Formula & Symmetry & Case & Functional & Remark & Result \\
\hline
K atom dissolved interstitially in amorphous InGaZnO₄ & - & q = +1, ensemble mean over amorphous models, lowest-energy site in each & r²SCAN & a learned potential made the glass & Bader charge of K 0.83 e; net spin moment 0 μB \\
the gas-phase ion-pair formation e⁻ + LaO(OH) → La(OH)⁺ + O⁻ + e⁻ & - & - & PBE0-D3(BJ)//ωB97X-D3(BJ) & not checked against measurements & thermochemical threshold energy at 0 K 11.02 eV \\
bare W(110) & - & reaction Hf(NEtMe)4 → C12H31HfN4* + H* (by C-H scission; Hf(NEtMe)4 = tetrakis(ethylmethylamido)hafnium) at a full inhibitor layer of acetic acid (bound by AcOH → C2H3O2* + ½ H2; 7.4 per nm²), less one molecule per cell,, 1.48 nm² cell & r²SCAN+rVV10 & an unconfirmed saddle & reacting C-H distance at the transition state 1.67 Å; reacting H-W distance at the transition state 1.78 Å; reacting C-W distance at the transition state 2.45 Å \\
gaseous TaOCl2 & - & name: dichlorooxotantalum & ωB97X-D3(BJ) & - & harmonic wavenumber (mode 1 of 6 in ascending order) 45 cm-1; harmonic wavenumber (mode 2 of 6 in ascending order) 100 cm-1; harmonic wavenumber (mode 3 of 6 in ascending order) 214 cm-1; harmonic wavenumber (mode 4 of 6 in ascending order) 393 cm-1; harmonic wavenumber (mode 5 of 6 in ascending order) 426 cm-1; harmonic wavenumber (mode 6 of 6 in ascending order) 1042 cm-1 \\
reaction SiN(C(CH3)(NCH(CH3)2))(CH(CH3)2)* → iPr-amd* + Si* on Ni-terminated δ-Ni2Si(100) (axes b < a < c) & - & iPr-amd: N,N'-diisopropylacetamidinate & rev-vdW-DF2 & not checked against measurements; the surface itself rearranges & reaction energy (each species adsorbed separately) 0.21 eV \\
exchange reaction WCl₆(g) + Al(CH₃)₃(g) → W(CH₃)Cl₅(g) + Al(CH₃)₂Cl(g) & - & - & transition-state theory with Eckart tunneling on ωB97M-V//ωB97X-D3(BJ) & not checked against measurements & log10 of the rate constant in cm³ molecule⁻¹ s⁻¹ (100 °C, high-pressure limit) -23.9; log10 of the rate constant in cm³ molecule⁻¹ s⁻¹ (200 °C, high-pressure limit) -22.0; log10 of the rate constant in cm³ molecule⁻¹ s⁻¹ (300 °C, high-pressure limit) -20.7; log10 of the rate constant in cm³ molecule⁻¹ s⁻¹ (400 °C, high-pressure limit) -19.8 \\
Mn–Bi pair (neutral atoms, isolated) & - & CM-frame energies, classical scattering off the repulsive wall of the lowest electronic state found & scalar-relativistic r²SCAN & not checked against measurements & momentum-transfer cross section (at 100 eV) 4.95 Å²; momentum-transfer cross section (at 300 eV) 3.08 Å²; momentum-transfer cross section (at 1000 eV) 1.68 Å²; momentum-transfer cross section (at 3000 eV) 0.915 Å² \\
gaseous GaCl2(PH3) & - & name: dichloro(phosphine)gallium & ωB97X-D3(BJ) & - & zero-point energy 0.800 eV; lowest harmonic wavenumber 51 cm-1; highest harmonic wavenumber 2534 cm-1 \\
adsorption system of NH on hydroxylated TiO₂(001) (anatase), 4.7 terminal OH nm^-2 & - & coverage 0.78 per nm², reacted: NH2 (with H from the surface, on O) & r²SCAN+rVV10 & not checked against measurements; the real surface's reconstruction is left out; other products may be lower & reactive adsorption energy from the gas (negative if exothermic) -2.13 eV \\
gaseous NiCl2(OH2)⁺ & - & doublet, cation of: aquadichloronickel & r²SCAN-D4//ωB97X-D3(BJ) & - & electronic energy of the quartet relative to the doublet 0.22 eV \\
cation-codoped polar orthorhombic HfO₂ containing In (6.25% of cation sites) and Nb (6.25% of cation sites) & - & cell and ions relaxed to zero stress, single Hf₂₈In₂Nb₂O₆₄ SQS cell & HSE & - & mean static permittivity (at fixed strain) 21.9; static permittivity along the long axis a (at fixed strain) 19.1; static permittivity along b (at fixed strain) 23.9; static permittivity along the polar axis c (at fixed strain) 22.7 \\
Hf₂Si₂O₅N₂ glass & - & reaction Hf-O + H2O → Hf-OH + H-O of one molecule with one Hf-O bond, mean of representative bonds, n = 3 & r²SCAN on r²SCAN+rVV10 geometries & barely checked against measurements; a learned potential made the glass; probably about 0.2 eV too low, to judge by coupled cluster on molecules; the search is unsure in glasses with a metal; many such bonds gave no path; at some sites the attacked bond doesn't fully break; a higher saddle may lie on the way; at some sites a higher saddle may lie on the way & transition-state energy (relative to the free gas and the empty glass) 1.25 eV \\
α-Al₂O₃(0001) slab with a fluorinated surface holding 10.2 F per nm² & - & reaction Al* + CO(g) → Al(CO)* at a top Al atom (originally bonded to 3 F and 3 O), after surface restructuring, in a cell of 1.37 nm² & RPBE//r²SCAN+rVV10 & not checked against measurements; the starting site has a lower form; the surface has many rebuilt forms, and lower ones may exist & reaction energy of the ligand's uptake -0.40 eV \\
amorphous In-Ga-Zn-O (In:Ga:Zn = 3:1:1) & - & Ga atom (bonded to 4 O; 3.59 Å from the defect) at interstitial H (charge -1; as a hydroxyl; nearest metals Zn at 2.3 Å, Zn at 2.4 Å, Ga at 2.5 Å, Ga at 2.6 Å and In at 2.6 Å) & r²SCAN & such values missed their lab check; a learned potential made the glass; it may ionize in a larger cell; metals trap two of the electrons, and in HSE06 such forms are almost never as stable as charge +1 & quadrupole coupling C_Q of ⁷¹Ga -22.8 MHz; field-gradient asymmetry η 0.53 \\
amorphous SiO₂ with a surface OH density of 4.1 nm⁻² & - & C atom (bonded to H and 2 C; one of 4 alike) of intact adsorbed MgCp2, areal coverage of 0.69 per square nanometer & PBEsol ΔSCF on r²SCAN+rVV10 geometries & not checked against measurements; one small patch, and a learned potential made the glass; the surface is metastable, as it has a lower form; partly dissociated, with a bond stretched by over 18% & core-level C 1s binding-energy shift (relative to C bonded to H, 2 C and Mg in gaseous MgCp2) -1.25 eV \\
hydrogen-passivated Si(100)-2×1 surface with a single H on every dimer atom & - & C atom (in C2H4O2; bonded to 2 O and C, and to Si of the surface) of reacted acetic acid (inserted into a surface Si-Si bond), areal coverage of 0.85 per square nanometer & PBEsol ΔSCF on r²SCAN+rVV10 geometries & not checked against measurements; other products may be lower & core-level C 1s binding-energy shift (relative to C bonded to 2 O and C in gaseous AcOH) -3.16 eV \\
an isolated pair of neutral Mo and Cs atoms & - & lowest electronic state found, spin-unrestricted & scalar-relativistic r²SCAN & - & net number of unpaired spins (2.4 Å apart) 5; net number of unpaired spins (2.6 Å apart) 5; net number of unpaired spins (2.8 Å apart) 5; net number of unpaired spins (3 Å apart) 5 \\
Ru at the Σ5 (210)[001] symmetric tilt grain boundary in bcc Mo & - & 1.13 solute atoms per nm² & r²SCAN & this method missed its lab check & segregation energy from its most stable site in bulk Mo (negative if bound) (most stable site) -0.97 eV \\
cluster of 5 Mo atoms on a MoSe₂ monolayer & - & without surface reaction & r²SCAN+rVV10 & this method missed its lab check; the flat form isn't level & energy of the heaped or upright form less the flat-lying form -1.65 eV \\
O vacancy binding two H atoms in amorphous Ga-Zn-O (Ga:Zn = 1:5) & - & Fermi level at Ec, μ referenced to ½E[O₂] and ½E[H₂] & HSE & a learned potential made the glass; not checked against measurements & standard deviation over sites of the formation energy (charge +2) 0.34 eV; standard deviation over sites of the formation energy (charge 0) 0.63 eV \\
B2 RuGa & - & - & RPBE + Boltzmann transport with electron-phonon scattering & the same calculation in r2SCAN missed its lab check on Hall coefficients for a constant mean free path & ordinary weak-field Hall coefficient at 295 K (negative if electron-like) 1.56 ×10⁻¹⁰ m³/C; phonon-limited Hall mobility at 295 K 12 cm²/(V s) \\
the intermediate in the aqueous oxidation of the Ge-H bond of Ge(SiH3)2F-H (a cluster model of SiGe) by HO2⁻ & - & 3 further explicit waters, etchant at 1 mol/L, multistep oxidation; at this point: adduct & ωB97M-V/SMD//B3LYP-D4 & - & Ge-H Wiberg bond order (bond to the leaving group) 0.92; intrinsic atomic orbital charge on the central Ge 0.51 e; intrinsic atomic orbital charge on the leaving H -0.10 e; Ge-O Wiberg bond order (new bond) 0.46 \\
V_N near the Si₄O₅N₂/Si(001) interface & - & at a depth of 3.4 Å in amorphous Si₄O₅N₂ from interface 1, 3-fold coordinated by Si & HSE & one site in one model; the defect moves or rebonds away from this site & net spin moment (charge state +1) 0.00 μB; shortest distance across the vacancy, Si-Si (charge state +1) 2.56 Å \\
Cu & Fm-3m & free-standing 1.07 nm thick (100) film, 6 atomic layers, 300 K, current along [011], by projection on atomic spheres & r²SCAN & - & share of the ballistic conductance (layer 1 from the top) 16.0 %; share of the ballistic conductance (layer 2 from the top) 16.7 %; share of the ballistic conductance (layer 3 from the top) 17.3 % \\
unsupported 5-cation-layer (111) slab cleaved from ferroelectric o-HfO₂ (Pca21) & - & polar axis: c, biaxial strain: +1.5%, adsorbates per 46 Å² cell: 1 OH⁻ (positive face) + 1 H⁺ (negative face) & r²SCAN+rVV10 & not checked against measurements; sensitive to the arrangement of H; the k-mesh can miss a band edge & ionisation energy (polarization's positive face) 6.79 eV; ionisation energy (polarization's negative face) 6.17 eV; electron affinity (polarization's positive face) 2.24 eV; electron affinity (polarization's negative face) 1.62 eV; computed band gap (counting any surface states) 4.55 eV \\
Ti–Ni pair (neutral atoms, isolated) & - & lowest state found, E_int/Vnn, with Vnn the nuclear repulsion energy & scalar-relativistic r²SCAN & not checked against measurements & screening function (0.5 Å apart) 0.0612; screening function (0.6 Å apart) 0.0372; screening function (0.7 Å apart) 0.0235 \\
ZrN & Fm3̄m, #225 & Sn-on-Zr substitution (Sn(Zr)) & r²SCAN & - & Bader charge of Sn 1.85 e; magnetic moment of Sn 0.0 μB; relaxation volume 2.7 Å³; shortest Sn-N distance 2.26 Å \\
amorphous Ta2O5 with 4.7 OH per nm² & - & surface O atom (bonded to 2 Ta; 3.0 Å below the surface's top heavy atom; one of 10 alike) & HSE06 ΔSCF on r²SCAN+rVV10 geometries & its lab check passed, but had no case like this; one small patch, and a learned potential made the glass; the surface is metastable, as it has a lower form & core-level O 1s binding energy (from the vacuum level, calibrated to one measured line) 535.36 eV; core-level O 1s binding-energy shift (relative to the substrate's own line) 0.04 eV \\
bixbyite In2O3 & Ia-3 & Ni on In's site, charge 0, spin 1/2, on the In site with 6 O at a mean 2.18 Å, about Ci symmetry, nucleus: In with 6 O at 2.14 to 2.27 Å, 3.3 Å from the atom with the most spin, mean of 2 alike & PBEsol on HSE06 geometries & - & quadrupole coupling eQVzz/h of ¹¹⁵In 157 MHz; net spin on the atom (in its Voronoi cell) 0.000 electrons \\
exchange reaction Co(CH₂CHCH₂)(CO)₃(g) + AlCl₃(g) → CoCl(CO)₃(g) + Al(CH₂CHCH₂)Cl₂(g) & - & - & PW6B95-D3(BJ)//ωB97X-D3(BJ) & not checked against measurements & reaction enthalpy at 298 K 57.4 kJ/mol \\
aqueous Si–N cleavage of the Si(NH₂)₃-NHSiH₃ cluster model of SiN_x with water as the reactant and H₂SO₄ as the promoter & - & 3 additional explicit water molecules, 1 M preassociated etchant, alternative associative pathway, not the lowest path found & ωB97M-V/SMD//B3LYP-D4 & this method missed its lab check; rough, as a constrained structure stands in for a saddle; ωB97M-V's Si-N barriers are far below those from measured etch rates & Gibbs energy barrier at 25 °C (largest rise from the reactants or any minimum reached first) 50.7 kJ/mol \\
hydroxylated monoclinic ZrO2(-111), with 4.5 bridging OH per nm² & - & O atom (in C4H10O3P; bonded to H and P, and to Zr of the surface; donating an H bond to O) of reacted BuPO3H2 (split into C4H10O3P (on Zr) and H (on O)), coverage 0.75 per nm² & HSE06 ΔSCF on r²SCAN+rVV10 geometries & not checked against measurements; other products may be lower & core-level O 1s binding-energy shift (relative to O bonded to H and P in gaseous BuPO3H2) -1.91 eV \\